r2SCAN predicts that AuRh<sub>2</sub>Ru [P4/mmm, no. 123] has a 4d orbital population per Ru atom (occupied states) of 7.1, a centre of gravity of the occupied Ru 4d states with respect to the Fermi energy of -3.27 eV, a 4d orbital population per Rh atom (occupied states) of 8.2, a centre of gravity of the occupied Rh 4d states with respect to the Fermi energy of -2.72 eV, a 5d orbital population per Au atom (occupied states) of 9.7 and a centre of gravity of the occupied Au 5d states with respect to the Fermi energy of -4.55 eV.

r2SCAN predicts that Al<sub>5</sub>CoSc<sub>3</sub> [Amm2, no. 38] has a 3d orbital population per Sc atom (occupied states) of 1.9, a centre of gravity of the occupied Sc 3d states with respect to the Fermi energy of -1.50 eV, a 3d orbital population per Co atom (occupied states) of 8.1, a centre of gravity of the occupied Co 3d states with respect to the Fermi energy of -1.52 eV, a 3p orbital population per Al atom (occupied states) of 2.4 and a centre of gravity of the occupied Al 3p states with respect to the Fermi energy of -2.76 eV.